Simulation summary

According to G0W0@r2SCAN (with r2SCAN's spin-orbit coupling added), Cd<sub>2</sub>SnGeP<sub>4</sub> in I-4 has a calculated spin-orbit-corrected G0W0 minimum direct gap of 1.36 eV and a calculated offset of the smallest direct gap above the band gap in G0W0 with SOC of 0.00 eV. At the G0W0@r2SCAN (with r2SCAN's spin-orbit coupling added) level, RbSbClF<sub>3</sub> in Pbca shows a calculated spin-orbit-corrected G0W0 minimum direct gap of 7.37 eV and a calculated offset of the smallest direct gap above the band gap in G0W0 with SOC of 0.03 eV. At the G0W0@r2SCAN (with r2SCAN's spin-orbit coupling added) level, Ba<sub>2</sub>Sn in Pnma shows a calculated spin-orbit-corrected G0W0 minimum direct gap of 0.41 eV and a calculated offset of the smallest direct gap above the band gap in G0W0 with SOC of 0.00 eV. According to G0W0@r2SCAN (with r2SCAN's spin-orbit coupling added), AgIn<sub>5</sub>Te<sub>8</sub> in P-42m has a calculated spin-orbit-corrected G0W0 minimum direct gap of 1.08 eV and a calculated offset of the smallest direct gap above the band gap in G0W0 with SOC of 0.00 eV. At the G0W0@r2SCAN (with r2SCAN's spin-orbit coupling added) level, BaLa<sub>2</sub>Te<sub>4</sub> in I-42d shows a calculated spin-orbit-corrected G0W0 minimum direct gap of 2.00 eV and a calculated offset of the smallest direct gap above the band gap in G0W0 with SOC of 0.00 eV. According to G0W0@r2SCAN (with r2SCAN's spin-orbit coupling added), AgCd<sub>2</sub>AlSe<sub>4</sub> in I-42m has a calculated spin-orbit-corrected G0W0 minimum direct gap of 2.00 eV and a calculated offset of the smallest direct gap above the band gap in G0W0 with SOC of 0.00 eV. According to G0W0@r2SCAN (with r2SCAN's spin-orbit coupling added), Ga<sub>2</sub>SiTe in I-42d has a calculated spin-orbit-corrected G0W0 minimum direct gap of 1.54 eV and a calculated offset of the smallest direct gap above the band gap in G0W0 with SOC of 0.12 eV. According to G0W0@r2SCAN (with r2SCAN's spin-orbit coupling added), Ca<sub>3</sub>Ga<sub>2</sub>N<sub>4</sub> in C2/c has a calculated spin-orbit-corrected G0W0 minimum direct gap of 3.48 eV and a calculated offset of the smallest direct gap above the band gap in G0W0 with SOC of 0.00 eV. At the G0W0@r2SCAN (with r2SCAN's spin-orbit coupling added) level, In<sub>2</sub>GeTe in I-42d shows a calculated spin-orbit-corrected G0W0 minimum direct gap of 0.28 eV and a calculated offset of the smallest direct gap above the band gap in G0W0 with SOC of 0.00 eV. At the G0W0@r2SCAN (with r2SCAN's spin-orbit coupling added) level, Zn<sub>5</sub>TeSe<sub>4</sub> in R3m shows a calculated spin-orbit-corrected G0W0 minimum direct gap of 1.51 eV and a calculated offset of the smallest direct gap above the band gap in G0W0 with SOC of 0.00 eV. According to G0W0@r2SCAN (with r2SCAN's spin-orbit coupling added), SrPbTi<sub>2</sub>O<sub>6</sub> in Amm2 has a calculated spin-orbit-corrected G0W0 minimum direct gap of 3.49 eV and a calculated offset of the smallest direct gap above the band gap in G0W0 with SOC of 0.00 eV. At the G0W0@r2SCAN (with r2SCAN's spin-orbit coupling added) level, CaAl<sub>2</sub>As<sub>2</sub>O<sub>7</sub> in R32 shows a calculated spin-orbit-corrected G0W0 minimum direct gap of 7.09 eV and a calculated offset of the smallest direct gap above the band gap in G0W0 with SOC of 0.07 eV.